Simulation summary

Within rSCAN, wurtzite Si0.5Ge0.5 is found to have a volume of 21.4 Å³/atom.

Ga4PbSi in R3m was studied in r²SCAN+rVV10, where its density of states within about 0.2 eV of the Fermi level equals 0.394 states/eV per atom.

Within PBEsol, Sr2MoO4 in I4/mmm (at 6 GPa) is found to have a volume of 13.3 Å³/atom.

Within MEAM (force field), MnFe in P4/mmm is found to have a lowest optical phonon at the zone centre (negative if imaginary) of 135.4 cm⁻¹.

V8Al2C3N3 in P3m1 was studied in PBE, where its density of states within about 0.4 eV of the Fermi level equals 0.600 states/eV per atom.

In experiments on unstrained LaGaO3 (orthorhombic perovskite, Pnma), the band gap is 4.4 eV. rhombohedral perovskite lanthanum gallate (-0.75% (0001) biaxial strain) was studied in PBEsol, where its calculated smallest direct gap equals 4.005 eV.

ordered Sn0.5Si0.5O2 in Pmma (at 4.5 GPa) was studied in r2SCAN, where its calculated smallest direct gap equals 3.288 eV.

A nanosheet of ordered MoS0.5Se1.5 (uniaxial Δa/a0 = +3.2% at fixed transverse dimensions, with a the shortest lattice vector) was studied in HSE06@PBE (remark: doubtful), where its electron affinity equals 3.49 eV.